Computed values

r2SCAN+rVV10 predicts that a neutral S atom on P's site in clean InP(001)-2×4 with mixed dimers (2.77 nm² cell) (remark: includes a rearrangement of the surface) has a mean length of the S atom's bonds to the host (in the fifth atomic layer) of 2.62 Å.

r2SCAN+rVV10 gives a neutral S atom on C's site in H-covered 4H-SiC(000-1) (0.98 nm² cell) (remark: a state is metallic, and so sensitive to the k-mesh) a mean length of the S atom's bonds to the host (in the top atomic layer, without that site's H) of 2.22 Å.